Formula & Space group & System & observed & Functional & Remark & Result \\
\hline
Fe4HfZr & F-43m, no. 216 & - & - & r²SCAN & - & formation energy from the elements -0.23 eV atom⁻¹ \\
KO6U2 & P4bm, no. 100 & - & - & r²SCAN+U & - & formation energy from the elements -3.17 eV atom⁻¹ \\
F8GeSc2 & C2/m, no. 12 & - & - & r²SCAN+rVV10 & - & average volume per atom 14.9 Å³/atom \\
ClCrSe & I41md, no. 109 & - & - & r²SCAN & - & magnetic moment 1.00 μB/atom \\
KTP-type potassium germanyl phosphate & - & - & - & r²SCAN & - & r2SCAN electronic dielectric constant 2.80 \\
FFe2O5V & Cc, no. 9 & - & - & r²SCAN+U & - & formation energy from the elements -2.03 eV atom⁻¹ \\
LaLiP2Se6 & R3, no. 146 & gap: HSE06, wavelength: 589, thickness: 500 & - & r²SCAN+D4 with independent particles and HSE06's gap, where absorption reaches 1 per μm & by direct transitions alone, 0.09 eV above the indirect gap & E(α = 1 μm⁻¹) 2.87 eV \\
FeO6RuSr2 & P-1, no. 2 & - & - & r²SCAN+U & - & magnetic moment 0.00 μB/atom \\
rubidium calcium fluoride (RbCaF3) & P4/mmm, no. 123 & - & RbCaF3 (Pm-3m): band gap = 10.9 eV; RbCaF3 (cubic perovskite, Pm-3m): density = 3.429 g/cm³ (298 K, X-ray density) & HSE & - & computed direct gap Eg^dir 7.88 eV; density 3.46 g/cc \\
AgMnP2S6 & C2, no. 5 & - & - & HSE & - & computed direct gap Eg^dir 0.50 eV \\
Cr2F7Sc & C2/m, no. 12 & - & - & r²SCAN+U & - & formation energy from the elements -3.29 eV atom⁻¹ \\
NbNiPt & Ama2 & no spin & - & r²SCAN & - & average volume per atom 14.7 Å³/atom \\
kappa-gallium(III) oxide & - & - & - & r²SCAN & - & magnetic moment 0.00 μB/atom \\
kyawthuite (bismuth antimonate) & - & - & - & r²SCAN+rVV10 & - & density 8.48 g/cc; decomposition energy (negative if stable) -81 meV atom⁻¹; cohesive energy Ec 4.38 eV atom⁻¹ \\
Pb2Te4Tl & R-3m, no. 166 & - & - & r²SCAN+rVV10 & - & density 7.93 g/cc; decomposition energy (negative if stable) 21 meV atom⁻¹; cohesive energy Ec 2.99 eV atom⁻¹; N(EF) 0.04 per eV per atom \\
calcium chloride hydroxide (Ca(OH)Cl) & P63mc, no. 186 & - & - & r²SCAN+rVV10 & - & magnetic moment 0.00 μB/atom \\